DFT results

A Ti interstitial defect in 4H-carborundum (4H polytype, charge +1, spin 3/2, about C3v symmetry, nucleus: C with 4 Si at 1.86 to 1.89 Å, 3.94 Å from the atom with the most spin, mean of 3 alike) was studied in PBEsol on HSE06 geometries, where its isotropic HFCC for ¹³C equals 5.89 MHz, its dipolar part of the ¹³C hyperfine interaction, (A∥ − A_iso)/2 equals 0.30 MHz and its spin density integrated over the atom's Voronoi cell equals 0.010 electrons.
Within r2SCAN on HSE06 geometries, a substitutional O dopant adjacent to a single vacancy in diamond (carbon) (charge -1, spin 3/2, about Cs symmetry, nucleus: C with 3 C at 1.49 to 1.50 Å, 4.23 Å from the atom with the most spin, mean of 3 alike) (remark: the ground state is unsure; in a test radical the isotropic part was over 25% off the all-electron value) is found to have an isotropic HFCC for ¹³C of 99.3 MHz and a dipolar part of the ¹³C hyperfine interaction, (A∥ − A_iso)/2 of 19.2 MHz.